Within r2SCAN+rVV10, a C atom (in C4H10N; bonded to 2 H, N and C; one of 2 alike) of the adsorbed product of the step SiH2(NEt2)2 → SiH2(NEt2)* + NEt2* on bare m-HfO₂(-111) surface (adsorbate coverage of 0.76 per nm²) (remark: the product may have lower forms) is found to have a shortest C-H bond distance of 1.09 Å, a largest bond length d(C–H) of 1.10 Å, a bonded C–N distance of 1.46 Å, a C–C bond length of 1.53 Å and a vertical distance above the highest heavy atom of the adsorbate-free surface of 2.0 Å.